{"formula": "Ba2YTaF12", "sg": "C222", "case": "+2% uniaxial strain along [010]", "xc": "DFT-PBEsol", "remark": "doubtful: the differences between the cells may be largely numerical noise or rounding", "conduction-band effective mass [mₑ]": 7.00}
{"formula": "ScB2N3", "sg": "Fmm2", "xc": "r²SCAN+rVV10", "conduction-band effective mass [mₑ]": 0.53}
{"formula": "Al2LuLaO6", "sg": "I-42m", "xc": "r²SCAN+D3(BJ)", "conduction-band effective mass [mₑ]": 0.71}
{"formula": "SnWO5", "sg": "Pmc21", "case": "-1.6% biaxial strain in the (100) plane", "xc": "DFT-PBE", "conduction-band effective mass [mₑ]": 0.71}
{"formula": "AlInSb2", "sg": "R3m", "case": "-3% strain along [0001], no Poisson relaxation", "xc": "DFT-PBEsol", "conduction-band effective mass [mₑ]": 0.03}
{"formula": "GeBi2Te4", "sg": "R3m", "xc": "optB88-vdW", "remark": "doubtful", "conduction-band effective mass [mₑ]": 0.35}
{"formula": "LaCN2Cl", "sg": "P21/m", "case": "(001) plane strained biaxially by +1.5%", "xc": "DFT-PBEsol", "conduction-band effective mass [mₑ]": 2.00}
{"formula": "In2AlP2As", "sg": "Imm2", "case": "-3% uniaxial strain along [010]", "xc": "DFT-PBEsol", "conduction-band effective mass [mₑ]": 0.08}
{"formula": "InGaAlP3", "sg": "P3m1", "xc": "GLLB-SC", "conduction-band effective mass [mₑ]": 0.14}
{"formula": "Zn5HgS6", "sg": "P3m1", "xc": "DFT-PBEsol", "conduction-band effective mass [mₑ]": 0.15}
{"formula": "Cu2ClBr", "sg": "P3m1", "xc": "DFT-PBEsol", "conduction-band effective mass [mₑ]": 0.16}
{"formula": "cubic caesium silver antimony bromide", "xc": "DFT-r2SCAN", "conduction-band effective mass [mₑ]": 0.28}
{"formula": "SnGe2SiO8", "sg": "Imm2", "case": "at 4 GPa", "xc": "DFT (LDA)", "conduction-band effective mass [mₑ]": 0.29}
{"formula": "NbHfNO3", "sg": "P21", "case": "(001) plane strained biaxially by -1%", "xc": "DFT-r2SCAN", "remark": "doubtful", "conduction-band effective mass [mₑ]": 2.05}
{"formula": "Ti2MgSrO6", "sg": "I4mm", "xc": "DFT-PBE", "remark": "doubtful", "conduction-band effective mass [mₑ]": 0.97}
{"formula": "CdMg3O4", "sg": "Cm", "xc": "DFT-PBE", "conduction-band effective mass [mₑ]": 0.29}
{"formula": "cubic Cs3Sb", "sg": "Fm-3m", "case": "+2.4% uniaxial strain along [110]", "xc": "DFT (LDA)", "conduction-band effective mass [mₑ]": 0.15}
{"formula": "GaInPAs", "sg": "P-4m2", "case": "+1.5% equibiaxial strain in (001), other strain components zero", "xc": "DFT-PBEsol", "remark": "doubtful: the gap is so narrow that the bands may be inverted", "conduction-band effective mass [mₑ]": 0.02}
{"formula": "Zn7HgTe8", "sg": "Pm", "case": "(010) plane strained biaxially by -1.5%", "xc": "DFT-PBEsol", "conduction-band effective mass [mₑ]": 0.07}
{"formula": "GeSi3O8", "sg": "C2", "case": "-0.5% uniaxial deformation along [010]", "xc": "optB88-vdW", "conduction-band effective mass [mₑ]": 0.57}
{"formula": "HfTiS4", "sg": "P-4m2", "xc": "PW91", "remark": "doubtful: the gap is so narrow that the bands may be inverted", "conduction-band effective mass [mₑ]": 0.14}
{"formula": "PbMgS2", "sg": "R3m", "xc": "r²SCAN+rVV10", "conduction-band effective mass [mₑ]": 0.55}
{"formula": "zinc monoxide", "sg": "P42/mnm", "case": "(001) plane strained biaxially by +1%", "xc": "DFT-PBEsol", "conduction-band effective mass [mₑ]": 0.14, "lab value": "unstrained ZnO (wurtzite, P63mc): electron mass 0.29 m_e (polaron mass, cyclotron resonance)"}
{"formula": "WIn6O12", "sg": "R-3", "xc": "SCAN", "conduction-band effective mass [mₑ]": 0.26}
{"formula": "NbTaLi2O6", "sg": "C2", "xc": "DFT-PBE", "conduction-band effective mass [mₑ]": 1.73}
{"formula": "HgZnS2", "sg": "Cm", "case": "+1.6% biaxial strain in the (001) plane", "xc": "DFT-PBEsol", "conduction-band effective mass [mₑ]": 0.06}
{"formula": "ZnCdMg2Se4", "sg": "P4mm", "xc": "RPBE+D3+U", "remark": "doubtful: the gap is so narrow that the bands may be inverted", "conduction-band effective mass [mₑ]": 0.21}
{"formula": "orthorhombic barium titanium oxide", "xc": "GLLB-SC", "conduction-band effective mass [mₑ]": 1.01, "lab value": "BaTiO3 (P4mm): electron mass 6.5 m_e"}
{"formula": "magnesium telluride", "sg": "F-43m", "xc": "DFT-r2SCAN", "conduction-band effective mass [mₑ]": 0.19}
{"formula": "Mg4Zn4S5Se3", "sg": "R3m", "case": "-3% biaxial strain in the (0001) plane", "xc": "DFT-PBEsol", "conduction-band effective mass [mₑ]": 0.18}
{"formula": "aluminum orthotantalate", "sg": "C2/c", "case": "(001) plane strained biaxially by +2.25%", "xc": "DFT-PBEsol", "remark": "doubtful", "conduction-band effective mass [mₑ]": 2.90}
{"formula": "Zr3Hf2O10", "sg": "I4/mmm", "xc": "DFT-r2SCAN", "conduction-band effective mass [mₑ]": 0.97}